## NiInHfTe3 (nickel indium hafnium telluride) in P21/m, #11
r2SCAN+rVV10 results
Drude plasma energy ħΩ_p: 1.96 eV
√⟨v_F²⟩: 2.98 ×10⁵ m/s
ρλ: 41.0 ×10⁻¹⁶ Ω m²
smallest principal plasma frequency: 1.21 eV
maximum plasma frequency: 2.87 eV
ρλ product along the best axis: 19.4 ×10⁻¹⁶ Ω m²

## Zr2Rh4In3 in C2/m
r2SCAN results
Drude plasma energy ħΩ_p: 3.78 eV
√⟨v_F²⟩: 5.74 ×10⁵ m/s
ρλ: 20.3 ×10⁻¹⁶ Ω m²
smallest principal plasma frequency: 2.70 eV
maximum plasma frequency: 5.32 eV
ρλ product along the best axis: 10.7 ×10⁻¹⁶ Ω m²

## AuAsTe in P-1, #2
r2SCAN+rVV10 results
Drude plasma energy ħΩ_p: 3.99 eV
√⟨v_F²⟩: 6.85 ×10⁵ m/s
ρλ: 22.9 ×10⁻¹⁶ Ω m²
smallest principal plasma frequency: 1.90 eV
maximum plasma frequency: 5.70 eV
ρλ product along the best axis: 11.8 ×10⁻¹⁶ Ω m²

## Sr2Cu2Sn intermetallic in Immm, #71
r2SCAN results
Drude plasma energy ħΩ_p: 2.72 eV
√⟨v_F²⟩: 5.23 ×10⁵ m/s
ρλ: 37.3 ×10⁻¹⁶ Ω m²
smallest principal plasma frequency: 2.34 eV
maximum plasma frequency: 3.01 eV
ρλ product along the best axis: 35.1 ×10⁻¹⁶ Ω m²

## Sr3Ir2Ge4 (strontium iridium germanide) in C2/m, #12
r2SCAN results
Drude plasma energy ħΩ_p: 3.41 eV
√⟨v_F²⟩: 5.24 ×10⁵ m/s
ρλ: 24.6 ×10⁻¹⁶ Ω m²
smallest principal plasma frequency: 1.19 eV
maximum plasma frequency: 4.76 eV
ρλ product along the best axis: 14.0 ×10⁻¹⁶ Ω m²

## Ca2RhCu3 intermetallic in R-3m, #166
r2SCAN results
Drude plasma energy ħΩ_p: 4.07 eV
√⟨v_F²⟩: 5.83 ×10⁵ m/s
ρλ: 18.0 ×10⁻¹⁶ Ω m²
smallest principal plasma frequency: 4.05 eV
maximum plasma frequency: 4.10 eV
ρλ product along the best axis: 17.2 ×10⁻¹⁶ Ω m²

## Sc5O7 (scandium oxide) in C2/m, #12
r2SCAN results
Drude plasma energy ħΩ_p: 2.47 eV
√⟨v_F²⟩: 4.68 ×10⁵ m/s
ρλ: 38.4 ×10⁻¹⁶ Ω m²
smallest principal plasma frequency: 1.32 eV
maximum plasma frequency: 3.67 eV
ρλ product along the best axis: 18.2 ×10⁻¹⁶ Ω m²

## IrPdIn2 in P4/mmm
r2SCAN results
Drude plasma energy ħΩ_p: 6.05 eV
√⟨v_F²⟩: 10.6 ×10⁵ m/s
ρλ: 14.5 ×10⁻¹⁶ Ω m²
smallest principal plasma frequency: 5.44 eV
maximum plasma frequency: 7.11 eV
ρλ product along the best axis: 11.4 ×10⁻¹⁶ Ω m²

## Bi2La4N2S in C2/m, #12
r2SCAN+rVV10 results
Drude plasma energy ħΩ_p: 2.02 eV
√⟨v_F²⟩: 4.47 ×10⁵ m/s
ρλ: 57.1 ×10⁻¹⁶ Ω m²
smallest principal plasma frequency: 0.58 eV
maximum plasma frequency: 2.46 eV
ρλ product along the best axis: 37.5 ×10⁻¹⁶ Ω m²

## Ba8GeN2 in C2/m, #12
r2SCAN+rVV10 results
Drude plasma energy ħΩ_p: 1.22 eV
√⟨v_F²⟩: 2.66 ×10⁵ m/s
ρλ: 95.0 ×10⁻¹⁶ Ω m²
smallest principal plasma frequency: 1.02 eV
maximum plasma frequency: 1.51 eV
ρλ product along the best axis: 64.9 ×10⁻¹⁶ Ω m²

## HfCo6Zn5 intermetallic in Cmmm, #65
r2SCAN results
Drude plasma energy ħΩ_p: 2.74 eV
√⟨v_F²⟩: 2.52 ×10⁵ m/s
ρλ: 18.4 ×10⁻¹⁶ Ω m²
smallest principal plasma frequency: 2.25 eV
maximum plasma frequency: 3.49 eV
ρλ product along the best axis: 11.8 ×10⁻¹⁶ Ω m²

## Zr4CuZn intermetallic in P4/mcc, #124
r2SCAN results
Drude plasma energy ħΩ_p: 2.62 eV
√⟨v_F²⟩: 2.15 ×10⁵ m/s
ρλ: 17.0 ×10⁻¹⁶ Ω m²
smallest principal plasma frequency: 2.41 eV
maximum plasma frequency: 2.72 eV
ρλ product along the best axis: 15.9 ×10⁻¹⁶ Ω m²

## Cr4Fe intermetallic in C2/m, #12
r2SCAN results
Drude plasma energy ħΩ_p: 0.80 eV
√⟨v_F²⟩: 2.25 ×10⁵ m/s
ρλ: 257 ×10⁻¹⁶ Ω m²
smallest principal plasma frequency: 0.77 eV
maximum plasma frequency: 0.83 eV
ρλ product along the best axis: 197 ×10⁻¹⁶ Ω m²

## Cu3GaSe4 (copper gallium selenide) in I-42m, #121
r2SCAN results
Drude plasma energy ħΩ_p: 3.60 eV
√⟨v_F²⟩: 3.81 ×10⁵ m/s
ρλ: 16.1 ×10⁻¹⁶ Ω m²
smallest principal plasma frequency: 3.58 eV
maximum plasma frequency: 3.61 eV
ρλ product along the best axis: 15.9 ×10⁻¹⁶ Ω m²

## Zr2TaAg intermetallic in Pmmm, #47
r2SCAN results
Drude plasma energy ħΩ_p: 4.35 eV
√⟨v_F²⟩: 4.27 ×10⁵ m/s
ρλ: 12.1 ×10⁻¹⁶ Ω m²
smallest principal plasma frequency: 3.63 eV
maximum plasma frequency: 5.12 eV
ρλ product along the best axis: 8.79 ×10⁻¹⁶ Ω m²

## Sc2AsSe in Pmmn
r2SCAN results
Drude plasma energy ħΩ_p: 4.09 eV
√⟨v_F²⟩: 5.97 ×10⁵ m/s
ρλ: 18.2 ×10⁻¹⁶ Ω m²
smallest principal plasma frequency: 3.25 eV
maximum plasma frequency: 4.79 eV
ρλ product along the best axis: 14.0 ×10⁻¹⁶ Ω m²

## MnNiAu intermetallic in Cmcm, #63
r2SCAN results
Drude plasma energy ħΩ_p: 4.07 eV
√⟨v_F²⟩: 4.87 ×10⁵ m/s
ρλ: 15.0 ×10⁻¹⁶ Ω m²
smallest principal plasma frequency: 3.75 eV
maximum plasma frequency: 4.37 eV
ρλ product along the best axis: 13.4 ×10⁻¹⁶ Ω m²

## TiIrTe4 (titanium iridium telluride) in P2/m, #10
r2SCAN+rVV10 results
Drude plasma energy ħΩ_p: 2.52 eV
√⟨v_F²⟩: 3.65 ×10⁵ m/s
ρλ: 30.6 ×10⁻¹⁶ Ω m²
smallest principal plasma frequency: 1.22 eV
maximum plasma frequency: 3.71 eV
ρλ product along the best axis: 16.2 ×10⁻¹⁶ Ω m²

## Ti2MoS4 (titanium molybdenum sulfide) in C2/m, #12
r2SCAN results
Drude plasma energy ħΩ_p: 0.99 eV
√⟨v_F²⟩: 1.48 ×10⁵ m/s
ρλ: 80.4 ×10⁻¹⁶ Ω m²
smallest principal plasma frequency: 0.58 eV
maximum plasma frequency: 1.21 eV
ρλ product along the best axis: 56.8 ×10⁻¹⁶ Ω m²

## Pd8Te2Se in C2/m, #12
r2SCAN results
Drude plasma energy ħΩ_p: 3.37 eV
√⟨v_F²⟩: 4.09 ×10⁵ m/s
ρλ: 19.0 ×10⁻¹⁶ Ω m²
smallest principal plasma frequency: 2.59 eV
maximum plasma frequency: 3.94 eV
ρλ product along the best axis: 15.2 ×10⁻¹⁶ Ω m²

## Ca2PtCu3Ge4 (calcium platinum copper germanide) in P-4m2, #115
r2SCAN results
Drude plasma energy ħΩ_p: 5.57 eV
√⟨v_F²⟩: 7.12 ×10⁵ m/s
ρλ: 12.0 ×10⁻¹⁶ Ω m²
smallest principal plasma frequency: 4.06 eV
maximum plasma frequency: 6.18 eV
ρλ product along the best axis: 9.79 ×10⁻¹⁶ Ω m²

## La4Bi2Te (lanthanum bismuth telluride) in I-42d, #122
r2SCAN+rVV10 results
Drude plasma energy ħΩ_p: 1.68 eV
√⟨v_F²⟩: 1.89 ×10⁵ m/s
ρλ: 34.7 ×10⁻¹⁶ Ω m²
smallest principal plasma frequency: 1.63 eV
maximum plasma frequency: 1.78 eV
ρλ product along the best axis: 32.3 ×10⁻¹⁶ Ω m²

## ScTa2Pt9 intermetallic in P4/mmm, #123
r2SCAN results
Drude plasma energy ħΩ_p: 2.44 eV
√⟨v_F²⟩: 2.44 ×10⁵ m/s
ρλ: 22.9 ×10⁻¹⁶ Ω m²
smallest principal plasma frequency: 1.73 eV
maximum plasma frequency: 2.72 eV
ρλ product along the best axis: 17.9 ×10⁻¹⁶ Ω m²

## TlLiTeS3 in Cmcm, #63
r2SCAN results
Drude plasma energy ħΩ_p: 2.27 eV
√⟨v_F²⟩: 7.49 ×10⁵ m/s
ρλ: 80.3 ×10⁻¹⁶ Ω m²
smallest principal plasma frequency: 0.45 eV
maximum plasma frequency: 3.77 eV
ρλ product along the best axis: 31.3 ×10⁻¹⁶ Ω m²